First-principles data

Task: estimate the r²SCAN+rVV10 result for the reaction Ga(CH3CN)* + 3 F* → Ga vacancy + GaF3(CH3CN)(g) at a top Ga atom (originally bonded to 3 F and 2 O) on fluorine-passivated β-Ga₂O₃(010) with 11.6 fluorine atoms per nm² (1.37 nm² cell) (remark: not checked against measurements; the surface is metastable, as it has a lower form).
Answer: energy required for desorption of the etch product 5.25 eV

Task: estimate the r²SCAN+rVV10 result for the reaction Hf(Me2amd)3* + F* → Hf vacancy + HfF(Me2amd)3(g) (Me2amd = N,N'-dimethylacetamidinate) at a top Hf atom (originally bonded to 6 F) on (100)-oriented HfF₄ surface (1.52 nm² cell) (remark: not checked against measurements; a state may be metastable).
Answer: energy required for desorption of the etch product 4.15 eV

Q: What does r²SCAN+rVV10 give for the reaction Ga(hfac)3* → Ga vacancy + Ga(hfac)3(g) at a top Ga atom (originally bonded to 5 F) on amorphous-phase GaF₃ (1.39 nm² cell) (remark: not checked against measurements; a state may be metastable; crowded by its periodic images; one site of one small amorphous model)?
A: The energy required for desorption of the etch product is 1.77 eV.

Q: What does rev-vdW-DF2//r²SCAN+rVV10 give for the reaction Co(CH3COO)* → Co(CH3COO)(g) at the added Co atom (originally bonded to 3 Co) on Co(0001) carrying one adatom (1.31 nm² cell) (remark: not checked against measurements; its electronic state is in doubt)?
A: The energy required for desorption of the etch product is 4.17 eV.

Task: estimate the rev-vdW-DF2//r²SCAN+rVV10 result for the reaction Hf(CO)2* + 4 F* → Hf vacancy + HfF4(CO)2(g) at a top Hf atom (originally bonded to 5 F and 1 O) on F-covered amorphous HfO₂ (6.7 F atoms/nm²) (1.19 nm² cell) (remark: not checked against measurements; a state may be metastable; one patch of a glass that a learned potential made; the surface is metastable, as it has a lower form).
Answer: energy required for desorption of the etch product 2.98 eV

Q: What does r²SCAN+rVV10 give for the reaction Rh(acac)2* → Rh(acac)2(g) at the added Rh atom (originally bonded to 3 Rh) on Rh(111) with an adatom (1.55 nm² cell) (remark: not checked against measurements; its electronic state is in doubt; r2SCAN+rVV10's magnetism here may be an artefact)?
A: The energy required for desorption of the etch product is 4.43 eV.

Q: What does HSE06-D3(BJ)//r²SCAN+rVV10 give for the reaction SnCl2* + 2 F* → Sn vacancy + SnF2Cl2(g) at a top Sn atom (originally bonded to 6 F) on (001)-oriented SnF₄ surface (1.65 nm² cell) (remark: not checked against measurements; a state may be metastable)?
A: The energy required for desorption of the etch product is 3.25 eV.

Q: What does rev-vdW-DF2//r²SCAN+rVV10 give for the reaction Al(hfac)2* + F* → Al vacancy + AlF(hfac)2(g) at a top Al atom (originally bonded to 5 F) on amorphous-phase AlF₃ (1.39 nm² cell) (remark: not checked against measurements; crowded by its periodic images; one site of one small amorphous model)?
A: The energy required for desorption of the etch product is 3.23 eV.

Q: What does r²SCAN+rVV10 give for the reaction Hf(SCH3)3* + F* → Hf vacancy + HfF(SCH3)3(g) at a top Hf atom (originally bonded to 6 F) on HfF4(100) (1.52 nm² cell) (remark: not checked against measurements; a state may be metastable)?
A: The energy required for desorption of the etch product is 4.11 eV.

Task: estimate the HSE06-D3(BJ)//r²SCAN+rVV10 result for the reaction La(acac)* + 2 Cl* → La vacancy + LaCl2(acac)(g) at a top La atom (originally bonded to 8 Cl) on (101̄0)-oriented LaCl₃ surface (1.96 nm² cell) (remark: not checked against measurements).
Answer: energy required for desorption of the etch product 4.75 eV

Q: What does HSE06-D3(BJ)//r²SCAN+rVV10 give for the reaction Al(acac)2* + F* → Al vacancy + AlF(acac)2(g) at a top Al atom (originally bonded to 3 F and 3 O) on fluorinated alpha-Al₂O₃(0001), 10.2 F/nm² (in a rebuilt form of the surface, 1.37 nm² cell) (remark: not checked against measurements; crowded by its periodic images; the starting site has a lower form; the surface has many rebuilt forms, and lower ones may exist)?
A: The energy required for desorption of the etch product is 5.79 eV.

Q: What does r²SCAN+rVV10 give for the reaction In(NH3)* + 3 F* → In vacancy + InF3(NH3)(g) at a top In atom (originally bonded to 3 O and 3 F) on fluorinated bixbyite In₂O₃(111) with 3.4 F/nm² (1.78 nm² cell) (remark: not checked against measurements; a state may be metastable)?
A: The energy required for desorption of the etch product is 5.95 eV.

Task: estimate the r²SCAN+rVV10 result for the reaction Zn(hfac)2* + 2 H* (on O) → Zn vacancy holding 2 H + Zn(hfac)2(g) at a top Zn atom (originally bonded to 3 O) on bare wurtzite ZnO(10-10) (1.34 nm² cell) (remark: not checked against measurements; a state may be metastable; a structure isn't fully relaxed; crowded by its periodic images).
Answer: energy required for desorption of the etch product 3.31 eV

Task: estimate the r²SCAN+rVV10 result for the reaction Zr(NH3)* + 4 F* → Zr vacancy + ZrF4(NH3)(g) at a top Zr atom (originally bonded to 6 F) on ZrF₄ (β polymorph), (1̄11) surface (1.80 nm² cell) (remark: not checked against measurements; a state may be metastable).
Answer: energy required for desorption of the etch product 2.95 eV

Task: estimate the HSE06-D3(BJ)//r²SCAN+rVV10 result for the reaction Mg(Me2amd)2* + 2 H* (on O) → Mg vacancy holding 2 H + Mg(Me2amd)2(g) (Me2amd = N,N'-dimethylacetamidinate) at a top Mg atom (originally bonded to 5 O) on bare MgO(100) (1.41 nm² cell) (remark: not checked against measurements; a state may be metastable).
Answer: energy required for desorption of the etch product 3.30 eV

Task: estimate the RPBE//r²SCAN+rVV10 result for the reaction La(acnac)* + 2 F* → La vacancy + LaF2(acnac)(g) (acnac = 4-iminopent-2-en-2-olate) at a top La atom (originally bonded to 9 F) on (0001)-oriented LaF₃ surface (1.33 nm² cell) (remark: not checked against measurements).
Answer: energy required for desorption of the etch product 2.12 eV

Q: What does HSE06-D3(BJ)//r²SCAN+rVV10 give for the reaction Zn(PMe3)* + 2 F* → Zn vacancy + ZnF2(PMe3)(g) at a top Zn atom (originally bonded to 5 F) on (110)-oriented ZnF₂ surface (1.65 nm² cell) (remark: not checked against measurements)?
A: The energy required for desorption of the etch product is 4.42 eV.

Task: estimate the r²SCAN+rVV10 result for the reaction Mg(Me2amd)2* → Mg vacancy + Mg(Me2amd)2(g) (Me2amd = N,N'-dimethylacetamidinate) at a top Mg atom (originally bonded to 5 Cl) on (101̄4)-oriented MgCl₂ surface (1.56 nm² cell) (remark: not checked against measurements).
Answer: energy required for desorption of the etch product 3.06 eV

Task: estimate the r²SCAN+rVV10 result for the reaction Sc(NH3)* + 3 F* → Sc vacancy + ScF3(NH3)(g) at a top Sc atom (originally bonded to 5 F) on ScF3(100) at its fivefold site (1.62 nm² cell) (remark: not checked against measurements; the vacancy's form may be peculiar to r2SCAN+rVV10).
Answer: energy required for desorption of the etch product 5.72 eV

Q: What does r²SCAN+rVV10 give for the reaction Zr(OCH3)3* + F* → Zr vacancy + ZrF(OCH3)3(g) at a top Zr atom (originally bonded to already come out onto the surface, 6.4 Å from its site, and has 6 F) on F-covered monoclinic ZrO₂(1̄11), 18.0 F atoms/nm² (in a rebuilt form of the surface, 1.33 nm² cell) (remark: not checked against measurements; includes a rearrangement of the surface; the surface has many rebuilt forms, and lower ones may exist; the surface is metastable, as it has a lower form)?
A: The energy required for desorption of the etch product is 3.63 eV.

Task: estimate the RPBE//r²SCAN+rVV10 result for the reaction Mn(CH3)* + Cl* → Mn vacancy + MnCl(CH3)(g) at a top Mn atom (originally bonded to 5 Cl) on (101̄4)-oriented MnCl₂ surface (1.58 nm² cell) (remark: not checked against measurements).
Answer: energy required for desorption of the etch product 0.50 eV

Task: estimate the RPBE//r²SCAN+rVV10 result for the reaction Ni(acac)2* → Ni vacancy + Ni(acac)2(g) at a top Ni atom (originally bonded to 5 Cl) on (101̄4)-oriented NiCl₂ surface (1.44 nm² cell) (remark: not checked against measurements; another spin state is close in energy; its electronic state is in doubt).
Answer: energy required for desorption of the etch product -1.13 eV

Q: What does r²SCAN+rVV10 give for the reaction In(acac)* + 2 F* → In vacancy + InF2(acac)(g) at a top In atom (originally bonded to 6 F) on (011̄2)-oriented InF₃ surface (1.17 nm² cell) (remark: not checked against measurements)?
A: The energy required for desorption of the etch product is 4.54 eV.

Q: What does r²SCAN+rVV10 give for the reaction Cu(DME)* + 2 Cl* → Cu vacancy + CuCl2(DME)(g) (DME = 1,2-dimethoxyethane) at a top Cu atom (originally bonded to 4 Cl) on (001)-oriented CuCl₂ surface (1.67 nm² cell) (remark: not checked against measurements; a lower magnetic state may exist; a state may be metastable)?
A: The energy required for desorption of the etch product is 2.22 eV.